Simulation summary

- BHfRh3(111) surface [Pm-3m, No. 221], a half layer of B termination above HfRh3: r2SCAN meta-GGA outward shift δz of outer B atoms with respect to mid-slab -0.04 Å
- Ga5Rh3(01-1) surface [P-1, No. 2], a half layer of Ga termination above 2 Ga and Rh: r2SCAN meta-GGA outward shift δz of outer Ga atoms with respect to mid-slab -0.38 Å
- GeNiZr(100) surface [Pnma, No. 62], a half layer of Zr termination above a half layer of Zr and Ni: r2SCAN meta-GGA outward shift δz of outer Zr atoms with respect to mid-slab -0.27 Å
- fergusonite LaNbO4(110) surface [C2/c, No. 15], La termination above O: r2SCAN meta-GGA outward shift δz of outer La atoms with respect to mid-slab -0.26 Å